DFT-HSE06 gives the Mg_Ti–Al_Ti complex in rutile titania (charge 0, spin 1/2, about C1 symmetry, nucleus: Al with 6 O at 1.77 to 2.04 Å, part of the defect, 2.04 Å from the atom with the most spin) (remark: a lower, rearranged state exists) an e²qQ/h of ²⁷Al of 5.96 MHz, an asymmetry of the EFG tensor of 0.72, a Voronoi atomic spin population ρ of -0.004 electrons, a s-orbital spin population in the atom's PAW sphere of -0.001 electrons, a p-orbital spin population in the atom's PAW sphere of -0.002 electrons and a d-projected spin magnetization within the atom's PAW sphere of -0.001 electrons. DFT-HSE06 gives the point defect Ru_Al in aluminum nitride (charge +2, spin 1/2, about Cs symmetry, nucleus: Al with 4 N at 1.86 to 1.96 Å, 3.05 Å from the atom with the most spin, mean of 2 alike) an e²qQ/h of ²⁷Al of 9.31 MHz, an asymmetry of the EFG tensor of 0.38, a Voronoi atomic spin population ρ of 0.002 electrons and a p-orbital spin population in the atom's PAW sphere of 0.002 electrons. DD-PBE0 on HSE06 geometries predicts that Al on Si's site next to Cl on C's site in 4H-SiC (P63mc) (4H polytype, charge -1, spin 1/2, on the hexagonal site of C and the quasi-cubic site of Si, about C1 symmetry, nucleus: Al with 3 C at 1.92 to 1.93 Å and 1 Cl at 2.25 Å, part of the defect, 3.8 Å from the atom with the most spin) has an e²qQ/h of ²⁷Al of 24.9 MHz and a Voronoi atomic spin population ρ of 0.000 electrons. DD-PBE0 on HSE06 geometries gives the Cl_O–Ca_Al complex in sapphire (aluminum oxide) (charge +2, spin 1, about C1 symmetry, nucleus: Al with 6 O at 1.78 to 2.24 Å, 2.24 Å from the atom with the most spin) an e²qQ/h of ²⁷Al of -7.79 MHz and a Voronoi atomic spin population ρ of -0.007 electrons. DD-PBE0 on HSE06 geometries gives the Zr_Y–Al_Y complex in cubic yttria (Ia-3) (charge 0, spin 1/2, on the Y site with 6 O at a mean 2.28 Å and the Y site with 6 O at a mean 2.28 Å, about C1 symmetry, nucleus: Al with 4 O at 1.82 to 1.86 Å, part of the defect, 3.26 Å from the atom with the most spin) an e²qQ/h of ²⁷Al of -10.6 MHz and a Voronoi atomic spin population ρ of 0.008 electrons. PBEsol on HSE06 geometries predicts that Al on Zr's site next to interstitial H in monoclinic ZrO2 (P21/c) (charge -1, spin 1/2, about C1 symmetry, nucleus: Al with 6 O at 1.88 to 2.10 Å, part of the defect, 4.25 Å from the atom with the most spin) (remark: this charge is never the stable one) has an e²qQ/h of ²⁷Al of 5.54 MHz and a Voronoi atomic spin population ρ of 0.000 electrons. PBEsol on HSE06 geometries predicts that the Ta_Sn–Al_Sn complex in rutile stannic oxide (P42/mnm) (charge +1, spin 1/2, about Cs symmetry, nucleus: Al with 6 O at 1.91 to 2.11 Å, part of the defect, 2.03 Å from the atom with the most spin) has an e²qQ/h of ²⁷Al of 4.51 MHz and a Voronoi atomic spin population ρ of -0.006 electrons. r2SCAN on HSE06 geometries gives Al on Si's site in ZrSiO4 (I41/amd) (charge 0, spin 1/2, about Cs symmetry, nucleus: Al with 4 O at 1.70 to 1.82 Å, part of the defect, 1.82 Å from the atom with the most spin) (remark: a lower, rearranged state exists; the sign means little, as η is near 1) an e²qQ/h of ²⁷Al of 12.0 MHz.